Computed values

CsRbAu in Cmcm; r2SCAN; spin polarisation of the current, negative for the minority spin: 0.0 %
RbAlSn in P4/nmm; r2SCAN; phonon-limited resistivity at 300 K: 64.7 μΩ cm
BaPdHg in P63/mmc; PBEsol; resistivity at 300 K of a square wire 8 nm wide: 33.5 μΩ cm
ordered Cs0.5Na0.5F in Fm-3m; r2SCAN+rVV10; volume: 18.3 Å³/atom